Simulation summary

- a-InGaZnO4, O atom (bonded to 1 In, 1 Ga and 1 Zn; to 1 In, 1 Ga and 2 Zn without the defect; 3.15 Å from the defect) at interstitial H (charge -1; as a hydroxyl; nearest metals Zn at 2.4 Å, Zn at 2.4 Å, Zn at 2.4 Å, Zn at 2.9 Å and Zn at 3.0 Å): HSE06 on r²SCAN geometries (remark: such values missed their lab check; a learned potential made the glass; metals trap two of the electrons, and in HSE06 such forms are almost never as stable as charge +1; includes a lasting rearrangement of the glass) ¹⁷O C_Q 5.08 MHz